In experiments on Nb2O5 (amorphous), the static permittivity is 41.4 (ac value). r2SCAN+rVV10 predicts that R-niobium pentoxide has a static dielectric constant of 22.1.